First-principles data

the Nb-Mo compound Nb9Mo7 (No. 221) was studied in r2SCAN meta-GGA, where its density of states N(E) averaged over approximately EF ± 0.4 eV equals 0.750 states/eV per atom.
Ta3Ti2VC6 (P-1) was studied in HSE06 hybrid DFT, where its density of states N(E) averaged over approximately EF ± 0.4 eV equals 0.281 states/eV per atom.
La2Pt3AgSi4 (lanthanum platinum silver silicide) (No. 115) was studied in r2SCAN meta-GGA, where its density of states N(E) averaged over approximately EF ± 0.4 eV equals 0.398 states/eV per atom.
Within HSE03, Fe_In (site 1 of 2) in InBP2 (No. 156) (substituted fraction x = 1/8) is found to have a density of states N(E) averaged over approximately EF ± 0.4 eV of 0.111 states/eV per atom.
Ru substituting for Fe in Fe2O3 (R-3c) (1 in 16) was studied in DFT (PBEsol), where its density of states N(E) averaged over approximately EF ± 0.4 eV equals 0.758 states/eV per atom, its spin polarization near the Fermi level equals -71.49 %, its net spin magnetisation per cell equals 16 μ_B and its maximum site-projected spin moment equals 0.937 μ_B.
A neutral Hf vacancy (next to 6 Te) in Hf2TaSe3Te3 (P3m1) (36-atom cell) was studied in HSE06+D3(BJ), where its density of states N(E) averaged over approximately EF ± 0.4 eV equals 0.367 states/eV per atom.
Ni_Pd (12-fold site) in La3Pd5Si (lanthanum palladium silicide) (No. 12) (substituted fraction x = 1/20) was studied in DFT (PBEsol), where its density of states N(E) averaged over approximately EF ± 0.4 eV equals 0.538 states/eV per atom.
Zn_Mn in G-phase MnAl12 (substituted fraction x = 1/4) was studied in DFT (PBEsol), where its density of states N(E) averaged over approximately EF ± 0.4 eV equals 0.362 states/eV per atom.
anti-CdI2-type Ti2O was studied in SOGGA, where its density of states N(E) averaged over approximately EF ± 0.4 eV equals 0.427 states/eV per atom.
A neutral B interstitial in W3MoRu12 (Pmm2) (32-atom cell) was studied in HSE06 hybrid DFT, where its density of states N(E) averaged over approximately EF ± 0.4 eV equals 0.678 states/eV per atom.
V_Cu^{×} (6-fold site) in Sc-Cu-Al compound ScCu9Al2 (No. 12) (cell size N_atoms = 36) was studied in DFT (PBEsol), where its density of states N(E) averaged over approximately EF ± 0.4 eV equals 0.443 states/eV per atom.
Pd_Cu^{×} in Nb-Pd-Cu compound NbPd6Cu (No. 123) (cell size N_atoms = 32) was studied in r2SCAN+D3(BJ), where its density of states N(E) averaged over approximately EF ± 0.4 eV equals 0.731 states/eV per atom.
Within DFT (PBEsol), a neutral Co-on-B antisite in Ti3Co5B2 (P4/mbm) (40-atom cell) is found to have a density of states N(E) averaged over approximately EF ± 0.4 eV of 0.607 states/eV per atom.
A neutral Pb vacancy in Sr2PbGe2 (Cmmm) (30-atom cell) was studied in DFT (PBEsol), where its density of states N(E) averaged over approximately EF ± 0.4 eV equals 0.441 states/eV per atom.
Within r2SCAN meta-GGA, Zr_Ti in Ti-Bi compound TiBi4 (No. 15) (substituted fraction x = 1/6) is found to have a density of states N(E) averaged over approximately EF ± 0.4 eV of 0.722 states/eV per atom.
Mo_W in WAlO4 (tungsten aluminum oxide) (No. 65) (substituted fraction x = 1/4) was studied in r2SCAN meta-GGA (remark: doubtful: the cell's symmetry or starting geometry may have kept it from a lower structure), where its density of states N(E) averaged over approximately EF ± 0.4 eV equals 0.190 states/eV per atom.